Compound	Symmetry	Functional	Result
Zr4BN3	No. 221	r2SCAN meta-GGA	density 6.87 g/cc; ΔE vs. competing phases 21 meV atom⁻¹; cohesive energy 7.08 eV per atom; DOS at the Fermi level 0.30 per eV per atom
Mn2Ni3Ga	I4/mmm	r2SCAN meta-GGA	shear modulus G 63 GPa; elastic modulus (E) 167 GPa
Si5O(AsO4)6	P-31c	r2SCAN meta-GGA	density 3.41 g/cc; ΔE vs. competing phases 54 meV atom⁻¹; cohesive energy 5.01 eV per atom
ZrTiNi2Ge2	P-4m2	r2SCAN meta-GGA	density 7.04 g/cc; ΔE vs. competing phases 21 meV atom⁻¹; cohesive energy 5.35 eV per atom